DFT results

Neutral interstitial hydrogen (Hᵢ) in Ba₂IrCuO₆ in No. 87 (30-atom cell, chemical potentials of the pure elements) was studied in PBEsol (remark: not the ground state), where its formation energy E_f equals -0.98 eV.
Within PBEsol+SOC, cerium on the barium site (CeBa) in Ruddlesden-Popper Ba₂ZrO₄ in No. 139 (1 of 10 replaced) (remark: doubtful: the moment doesn't fit the electron count, so bands are partly filled on this k-mesh) is found to have a net spin magnetisation per cell of 1.02 μ_B, a largest local magnetic moment (spin contribution) of 0.896 μ_B and a largest single-atom μ_orb (magnitude) of 0.744 μ_B.
A neutral Te-on-Sc antisite (site 2 of 2) in Sc2Bi3SbTe9 in P1 (30-atom cell, from the pure elements) was studied in PET-MAD-S 1.6+D3(BJ) (machine-learned potential), where its formation energy E_f equals 4.14 eV.
Within PBEsol, Mo15SiSb11 in Cm is found to have a DOS within ~0.4 eV of E_F of 0.604 states/eV per atom.
Experiment gives V2CGe (MAX phase, P63/mmc) a band gap of 0 eV (a metal, no gap). Within HSE06, V2CGe in R3m is found to have a theoretical band gap of 0.00 eV.
Within HSE06, a (101) slab of Ti₃FeIr₂ in No. 123 (14.0 Å thick) is found to have a work function of 3.58 eV.
A (010) slab of SrHOBr in No. 12 (10.6 Å thick) was studied in MACE-MPA-0+D3(BJ) (machine-learned potential), where its specific surface energy equals 0.58 J/m2.
Within r2SCAN+rVV10, the (101) surface of VW2Cr3 in P4/mmm (11.2 Å film) is found to have a DOS within ~0.2 eV of E_F of 0.742 states/eV per atom.
InGa₃BP₅ in No. 8 was studied in PBEsol, where its unit cell dimension a equals 6.538 Å, its cell parameter along the b axis equals 3.787 Å, its unit-cell parameter c equals 15.77 Å, its crystal density equals 4.203 g/cc, its average nearest-neighbour interatomic distance equals 2.256 Å and its average bond length from Ga to its 4 closest atoms equals 2.333 Å.
A (111) slab of Cs₂CeCl₆ in No. 225 (6.1 Å thick) was studied in PBEsol, where its specific surface energy equals 0.05 J/m2.
A thin film exposing the (110) face of BaY₂Ag₃ (thickness ≈ 8 Å, indices referred to the ordered cell, Ca substituted for the outermost Ba) was studied in PBEsol, where its average nearest-neighbour interatomic distance equals 3.021 Å, its thickness between the outermost atoms equals 5.240 Å and its substituent–host NN distance in the slab equals 3.411 Å.
Within r2SCAN, a neutral gallium-site vacancy (VGa) (6-fold site) in ZnGa₅O₈ in No. 119 (28-atom host supercell) is found to have an average nearest-neighbor outward relaxation at the defect site of 0.197 Å and a max. displacement of host atoms of 0.246 Å.
Ba4Si5Ge3 in R3 was studied in r2SCAN (remark: doubtful: the gap is so narrow that the bands may be inverted), where its reciprocal of the direction-averaged inverse hole effective mass equals 0.200 m₀.
Within r2SCAN, a thin film exposing the (110) face of Fe₅CoNi₄ (film thickness ca. 8 Å, Miller indices {310} in the underlying tetragonal lattice, Pt substitution at the outermost Fe positions) is found to have a DOS within ~0.2 eV of E_F of 0.696 states/eV per atom, a degree of spin polarisation around E_F of -53.29 % and a largest local magnetic moment (spin contribution) of 3.195 μ_B.
Within LDA, Ge substituting for In in Ti3InN in Pm-3m (12.5% Ge) is found to have a theoretical energy separation between the highest filled and lowest empty states of 0.000 eV.
A neutral cobalt-site vacancy (VCo) in Rh₂CoAl₃ in No. 123 (24-atom cell, chemical potentials of the pure elements) was studied in PBEsol, where its formation energy E_f equals 1.41 eV.
LaYO2Te in I4mm was studied in r2SCAN, where its reciprocal of the direction-averaged inverse hole effective mass equals 0.500 m₀.
Zinc on the germanium site (ZnGe) (6-fold site) in post-titanite CaGe₂O₅ (1 of 8 replaced) was studied in r2SCAN, where its net spin magnetisation per cell equals 2 μ_B and its largest local magnetic moment (spin contribution) equals 0.405 μ_B.
Li2MgTiO4 in I-4m2 was studied in PBEsol, where its theoretical band gap equals 1.90 eV.
Within HISS, SrBi2O6 in P63/mcm is found to have a theoretical lowest direct band-gap energy E_dir of 3.494 eV.
Within PBEsol, a (11-20) slab of V₃Ru₃Ga₂ in No. 160 (6.3 Å thick) is found to have a work function of 4.66 eV.
GaFe3N4 in P-43m was studied in RPA@r2SCAN (remark: doubtful: a missing or small moment may come from starting with too little spin, or none), where its energy of mixing ΔE_mix (reference states: GaN and FeN, both in space group F-43m) equals 209.2 meV per atom.
Cr₄Co₃IrC₂ in No. 8 was studied in PBEsol (remark: doubtful), where its largest local magnetic moment (spin contribution) equals 1.094 μ_B and its energy of mixing ΔE_mix (reference states: Cr₂Ir₂C and Cr₂Co₂C, both in space group R-3m) equals -9.490 meV per atom.
A neutral H interstitial in K2Ca2PAs in P4mm (24-atom cell, from the pure elements) was studied in SOGGA (remark: doubtful: it includes the strain energy of another functional's geometry), where its formation energy E_f equals 1.12 eV.